C3Si7 (space group I-4m2) was studied in r2SCAN, where its volume equals 15 Å³ per atom.
Cs2HgS2 (space group Pbam) was studied in HSE06@PBE, where its calculated band gap equals 3.3 eV.
Within r2SCAN, a two-dimensional crystal of chromium(III) bromide (CrBr3) is found to have a magnetic moment of 0.8 μB per atom.
Ag3Ti5 (space group Amm2) was studied in PBE (remark: doubtful), where its density of states within about 0.2 eV of the Fermi level equals 1.030 states/eV per atom.